Calculated properties

## saddle point for the gas-phase HfCl₄ + H → HfCl₃ + HCl abstraction reaction, doublet path
ωB97X-D3(BJ) results
r_Hf–Cl (breaking bond): 2.78 Å
order of the breaking hafnium-chlorine bond from Mayer analysis: 0.37
d(H–Cl) of the forming bond: 1.32 Å
H–Cl Mayer bond order (forming bond): 0.83

## gaseous HfCl2(OH)2⁺, doublet, cation of: dichlorodihydroxohafnium
ωB97X-D3(BJ) results
Hf–Cl distance (center to ligand): 2.430 Å
Hf–O distance (center to ligand): 1.871 Å
θ_Cl-Hf-Cl: 67 deg
Cl-Hf-O bond angle: 116 deg
θ_O-Hf-O: 117 deg

## gaseous HfCl2(OH)2⁻, doublet, anion of: dichlorodihydroxohafnium
ωB97X-D3(BJ) results
Hf–Cl distance (center to ligand): 2.494 Å
Hf–O distance (center to ligand): 1.994 Å
θ_Cl-Hf-Cl: 91 deg
Cl-Hf-O bond angle (min.): 91 deg
maximum Cl–Hf–O valence angle: 157 deg
θ_O-Hf-O: 97 deg

## pre-reactive complex in the gas-phase reaction of HfCl₄ with Si(NH₂)(OSiH₃)₃ to give Hf(NH₂)Cl₃ and SiCl(OSiH₃)₃, singlet; second reactant: a molecular model of an amino group on oxide; surface modeled: silicon oxynitride
ωB97X-D3(BJ) results
Hf–Cl distance (bond broken in the reaction): 2.42 Å
Hf-Cl Mayer bond order (bond broken by the reaction): 0.94
Si–N distance (bond broken in the reaction): 1.75 Å
Si-N Mayer bond order (bond broken by the reaction): 1.09
Hf-N bond distance (bond that forms during the reaction): 2.37 Å
Hf–N Mayer BO (bond made in the reaction): 0.45